First-principles data

According to DFT (r2SCAN), AgAlTi2O6 in C2/m has a computed least direct gap of 2.18 eV.
At the DFT (r2SCAN) level, B2 nickel monoaluminide (211) (spin-paired calculation) shows a surface energy of 2.1 J/m².
At the r²SCAN+rVV10 level, CoPtGa2Te6 in Pm shows a magnetic moment of 0.0 μB per atom.
At the revTPSS level, VFeRhGa in F-43m shows a density of 9.20 g/cm³ and a states at Fermi level of 0.56 per eV per atom.
According to DFT (r2SCAN), Cr6PdGa4 in P4/mmm has a volume of 14 Å³ per atom.
According to DFT (r2SCAN), CaAu in Cmcm has a volume of 25 Å³ per atom.
At the DFT (r2SCAN) level, Nb6VGe in Pm-3 shows a density of 8.24 g/cm³, an energy above competing phases of 10 meV/atom, a cohesive energy of 6.09 eV/atom and a states at Fermi level of 0.67 per eV per atom.
According to DFT (r2SCAN), MnCuP in Pnma has a formation energy of -0.4 eV per atom.
At the r²SCAN+U level, Fe7(BF4)2F18 in P-1 shows a bulk modulus of 25 GPa.
According to DFT (r2SCAN), a (110)-oriented surface of manganese ditelluride (MnTe2) in Pnnm has a surface energy of 0.5 J/m².
According to DFT (r2SCAN), Hf8C2N3 in C2/m has a bulk modulus of 201 GPa.
At the hybrid DFT (HSE06) level, aluminum fluoride (AlF3) in P4_12_12 shows a computed band gap of 8.7 eV. Experimentally, AlF3 (R-3c) has a band gap of 11.0 eV (approximate value).
According to hybrid DFT (HSE06), Rh2CCl2 in P-3m1 has a computed band gap of 0.0 eV.
According to DFT (r2SCAN), the (010) surface of ZnGaAlAs2S in Pmn21 has an ionization energy of 4.9 eV.
At the DFT (r2SCAN) level, AgZrNS in Pmmn shows a computed least direct gap of 1.98 eV.
At the DFT (r2SCAN) level, Ti5Ge in Cmcm shows a density of 5.25 g/cm³, an energy above competing phases of 51 meV/atom, a cohesive energy of 4.83 eV/atom and a states at Fermi level of 0.73 per eV per atom.
According to r²SCAN+U+rVV10, NdNi2SbO6 in C2/m (remark: 4f moments left out) has a largest atomic moment of 1.64 μB, a magnetisation of 0.00 T and a lead of parallel spins over the best other order of -22 meV per magnetic atom.
At the r²SCAN+rVV10 level, CuHgPo2 in R-3m shows a density of 10.91 g/cm³, an energy above competing phases of 114 meV/atom, a cohesive energy of 2.36 eV/atom and a states at Fermi level of 0.51 per eV per atom.
According to r²SCAN+rVV10, VRhBi in F-43m has a magnetic moment of 0.0 μB per atom.
According to r²SCAN+rVV10, La2CoSb3 in Pnma has a largest atomic moment of 1.72 μB, a magnetisation of 0.00 T, a size of the spin polarisation at Fermi level of 0.00 % and a lead of parallel spins over the best other order of -29 meV per magnetic atom.
At the DFT (r2SCAN) level, Ag3PdGaO4 in P2/m shows a magnetic moment of 0.0 μB per atom.
At the DFT (r2SCAN) level, Zr2Nb2C3 (001) in C2/m shows a surface energy of 2.3 J/m².
According to hybrid DFT (HSE06), Ag2RhF6 in P4_2/mnm has a computed least direct gap of 0.98 eV.
At the DFT (r2SCAN) level, BaLa3Y2ScHfO12 in P-1 shows a shear modulus of 74 GPa and a Young's modulus of 190 GPa.
At the DFT (r2SCAN) level, Ag2HfSiO5 in P4/nmm shows a volume of 13 Å³ per atom.
At the the RPA on a reaction (on r²SCAN's orbitals) level, LiCuZnIn2Te5 in P1 (reaction: uptake_O2) shows an energy given off on taking up O2 by the RPA of 5.04 eV per molecule.
According to hybrid DFT (HSE06), MoBe2C2 in P63/mmc has a computed least direct gap of 0.17 eV.
According to DFT (r2SCAN), Ta2MnNi6Ga3 in I4/mmm has a bulk modulus of 184 GPa.
According to DFT (r2SCAN), CaFe4As12 skutterudite (spin-paired calculation) has a formation energy of -0.2 eV per atom.
At the DFT (r2SCAN) level, Co2NiB in Pnma shows a shear modulus of 92 GPa and a Young's modulus of 245 GPa.
According to DFT (r2SCAN), SrCO3 in Cmcm has a magnetic moment of 0.0 μB per atom.
At the DFT (r2SCAN) level, Co4Pd12S7 (110) in I-43m shows a work function of 5.2 eV.